ilmenite CdSnO₃ | AM05 | atomic volume: 13.2 Å3/atom
HfTiSi (space group Cmcm, orthorhombic), (0 0 1) face, 10.7 Å thin film | PBEsol | average nearest-neighbor distance: 2.640 Å | slab thickness d between the centres of the outermost atoms: 8.494 Å | shortest interatomic distance: 2.585 Å
monoclinic InSe, 2D sheet, number of layers: 1 | MACE-MPA-0+D3(BJ) (machine-learned potential) | formation enthalpy: -0.34 eV atom⁻¹
Co (space group Fm-3m) | LDA | net spin moment: 1.63 μ_B/atom; vs experimental value: saturation moment per atom = 1.7 μB (fcc, approximate value)
cubic AlP, (1 1 0) face, 9.7 Å thin film | PBE0@PBE | electron affinity (EA): 4.19 eV
MoO₂Br₂, 2D sheet | LDA | electron affinity (EA): 6.18 eV
PbBi (space group P4/mmm, tetragonal) | PBE | density of states within about 0.2 eV of the Fermi energy: 0.537 states/eV per atom | mean Fermi speed: 11.05 10⁵ m/s
Ni₃Sn₂Sb₂ (space group C2/m, monoclinic), (0 0 1) face, 15.4 Å thin film | PBEsol | average nearest-neighbor distance: 2.556 Å | slab thickness d between the centres of the outermost atoms: 13.46 Å | shortest interatomic distance: 2.441 Å
Ta₂AsP, slab model of the (010) surface, approximately 8 Å in thickness, {100}-oriented in the parent tetragonal frame, antimony in place of the outermost arsenic | rev-vdW-DF2 | workfunction: 4.86 eV
Cu₃Al₅ (space group Pmm2, orthorhombic) | PBE+D3(BJ) | density of states within about 0.4 eV of the Fermi energy: 0.330 states/eV per atom
HfSnO₄ (space group Cmmm, orthorhombic), Hf_Sn⁰ center, 24-atom supercell | r2SCAN | computed largest E_g near the Fermi energy: 2.947 eV | computed energy gap between occupied and unoccupied states: 2.947 eV
Pt₂GeSi (space group P2₁/m, monoclinic), (0 1 0) face, 7.3 Å thin film | PBEsol | workfunction: 4.81 eV
PtCuSn₂ (space group Pnnm, orthorhombic), (0 1 0) face, 10.5 Å thin film | PBEsol | average nearest-neighbor distance: 2.635 Å | slab thickness d between the centres of the outermost atoms: 9.172 Å | shortest interatomic distance: 2.606 Å
face-centered cubic Rh, (1 1 0) face, 5.3 Å thin film | PBE | density of states within about 0.2 eV of the Fermi energy: 2.309 states/eV per atom
SnGe₂SSe₂ (space group P3m1, trigonal) | PET-OMAD-S (machine-learned potential) | VRH shear modulus G: 25.44 GPa | E_Hill: 64.44 GPa | elastic modulus C11: 94.72 GPa | elastic modulus C12: 26.69 GPa | elastic modulus C13: 35.00 GPa | elastic modulus C33: 48.81 GPa
Ga2PSb (space group P3m1) | SevenNet-0 (machine-learned potential) | formation enthalpy: -0.22 eV atom⁻¹